Within r2SCAN meta-GGA, AgCuCdSiSe4 (I-4) is found to have a lowest optical phonon frequency at Γ (imaginary shown as negative) of 34.90 cm^-1. NaPd3B (P6/mmm) was studied in DFT (PBEsol), where its lowest optical phonon frequency at Γ (imaginary shown as negative) equals 84.55 cm^-1. Within r2SCAN meta-GGA, Sr2Ag2AsPO8 (Amm2) (ε_[010] = +1%, uniaxial) is found to have a lowest optical phonon frequency at Γ (imaginary shown as negative) of 33.82 cm^-1, an average ε∞ of 3.285 and a n∞ (orientational average) of 1.813. Within HSE06 hybrid DFT, Ca2PF (Pmmn) (ε_biax = +1% in the (001) plane) is found to have a lowest optical phonon frequency at Γ (imaginary shown as negative) of 93.59 cm^-1. Within DFT (PBEsol), Ac4Se3STe2 (Cm) is found to have a lowest optical phonon frequency at Γ (imaginary shown as negative) of 38.96 cm^-1. Within HSE06 hybrid DFT, Sc2ZrS4 (Cmmm) is found to have a lowest optical phonon frequency at Γ (imaginary shown as negative) of 114.8 cm^-1. Within SOGGA, RaPtBr6 (R-3m) is found to have a lowest optical phonon frequency at Γ (imaginary shown as negative) of -35.30 cm^-1. Zr2GeC (R3m) was studied in HISS, where its lowest optical phonon frequency at Γ (imaginary shown as negative) equals 103.1 cm^-1.